crystal	method	remark	result
amorphous Hf0.67Ti0.27Zn0.06O1.94	r²SCAN+rVV10	a learned potential made the glass	density 7.81 g/cm3
amorphous Co0.41B0.24P0.2Fe0.15	r²SCAN	a learned potential made the glass	density 6.94 g/cm3
amorphous TiLaBiOx (Ti:La:Bi = 40:37:23)	r²SCAN+rVV10	a learned potential made the glass	density 6.117 g/cm3; elastic modulus (E) 75.129 GPa; average cation CN 6.041; average nearest-neighbor bond length 2.263 Å; ΔE_f -3.089 eV/atom
amorphous Hf0.87Sc0.08Si0.05O1.96	r²SCAN+rVV10	a learned potential made the glass	density 8.807 g/cm3; elastic modulus (E) 142.396 GPa; average cation CN 6.289; average nearest-neighbor bond length 2.093 Å; ΔE_f -3.683 eV/atom
amorphous Ta64Mg36 oxide	r²SCAN+rVV10	a learned potential made the glass	density 6.83 g/cm3
amorphous Hf75Fe25	r²SCAN	a learned potential made the glass	density 12.7 g/cm3
amorphous Te0.6Si0.29Ge0.11	r²SCAN+rVV10	a learned potential made the glass	density 4.467 g/cm3; elastic modulus (E) 18.956 GPa; mean coordination number ⟨r⟩ 2.793; average nearest-neighbor bond length 2.550 Å; ΔE_f 0.029 eV/atom
amorphous Sn58Zn42 oxide	r²SCAN+rVV10	a learned potential made the glass	density 6.37 g/cm3
amorphous In0.66Zn0.34Ox	r²SCAN+rVV10	a learned potential made the glass	density 6.46 g/cm3
amorphous Ni0.64Al0.2P0.16	r²SCAN	a learned potential made the glass	density 6.93 g/cm3
amorphous In0.57Ge0.22Sn0.13Si0.08O1.72	r²SCAN+rVV10	a learned potential made the glass	density 5.95 g/cm3
amorphous In52Zn36Sn12 oxide	r²SCAN+rVV10	a learned potential made the glass	density 6.52 g/cm3
amorphous Ta0.76Zr0.13Hf0.11O2.38	r²SCAN+rVV10	a learned potential made the glass	density 7.522 g/cm3; elastic modulus (E) 105.064 GPa; average cation CN 5.856; average nearest-neighbor bond length 2.008 Å; ΔE_f -3.160 eV/atom
amorphous B0.6Al0.4O1.5	r²SCAN+rVV10	a learned potential made the glass	density 2.398 g/cm3; elastic modulus (E) 65.014 GPa; average cation CN 3.650; average nearest-neighbor bond length 1.588 Å; ΔE_f -2.772 eV/atom
amorphous Ga-Fe (25 at.% Fe, balance Ga)	r²SCAN	a learned potential made the glass	density 6.94 g/cm3
amorphous Si0.79Ge0.21Ox	r²SCAN+rVV10	a learned potential made the glass	density 2.509 g/cm3; elastic modulus (E) 59.198 GPa; average cation CN 4.012; average nearest-neighbor bond length 1.647 Å; ΔE_f -2.700 eV/atom
amorphous Fe0.56P0.24B0.2	r²SCAN	a learned potential made the glass	density 6.35 g/cm3
amorphous In0.36Al0.26Ga0.24Sn0.14O1.57	r²SCAN+rVV10	a learned potential made the glass	density 5.64 g/cm3
amorphous hafnium aluminum oxynitride (Al/(Hf+Al) = 0.3, N/(N+O) = 0.32)	r²SCAN+rVV10	a learned potential made the glass	density 8.34 g/cm3
amorphous Hf50Si23Lu14Al13 oxide	r²SCAN+rVV10	a learned potential made the glass	density 7.044 g/cm3; elastic modulus (E) 120.788 GPa; average cation CN 5.483; average nearest-neighbor bond length 2.003 Å; ΔE_f -3.481 eV/atom
amorphous Hf0.78Si0.22Ox	r²SCAN+rVV10	a learned potential made the glass	density 7.71 g/cm3
amorphous In0.38Zn0.36Ga0.26Ox	r²SCAN+rVV10	a learned potential made the glass	density 6.064 g/cm3; elastic modulus (E) 108.875 GPa; average cation CN 4.863; average nearest-neighbor bond length 2.042 Å; ΔE_f -1.770 eV/atom
amorphous Ge26Se37Te37	a learned potential	-	density 4.683 g/cm3; number of atoms per unit volume 29.591 atoms/nm³; average coordination 2.568
amorphous Al0.54Hf0.32Zr0.14O1.73	r²SCAN+rVV10	a learned potential made the glass	density 5.87 g/cm3